DFT results

With harmonic transition-state theory on rev-vdW-DF2, we obtain for the OC(O)CC(O)O* fragmentation step giving CC(O)O* + CO2* on an Ir(100) slab (remark: this method missed its lab check on barriers) a log10 k_fwd (s⁻¹) at 200 °C of 1.3, a log10 k_fwd (s⁻¹) at 300 °C of 3.5, a log10 k_fwd (s⁻¹) at 400 °C of 5.0 and a log10 kb (s⁻¹ per site, unit coverages) at 300 °C of 5.5.
Calculations on CH3CH2I(ads) → C2H5(ads) + I(ads) on Mo(110) at an I precoverage of 5.3 nm⁻² (simulation cell of 1.12 nm² in the surface plane) with harmonic transition-state theory on RPBE//rev-vdW-DF2 (remark: the reactant is unbound in this method, so this means little) yield a log10 k_fwd (s⁻¹) at 200 °C of 3.0, a log10 k_fwd (s⁻¹) at 300 °C of 4.7 and a log10 k_fwd (s⁻¹) at 400 °C of 5.9.
With harmonic transition-state theory on rev-vdW-DF2, we obtain for the decomposition of surface-bound HCOOH to surface-bound CHOH and O on Rh(111) with 3.0 coadsorbed CH2CHCH2 per nm² (simulation cell of 1.01 nm² in the surface plane) (remark: this method missed its lab check on clean surfaces' barriers) a log10 k_fwd (s⁻¹) at 200 °C of 2.4, a log10 k_fwd (s⁻¹) at 300 °C of 4.1 and a log10 k_fwd (s⁻¹) at 400 °C of 5.3.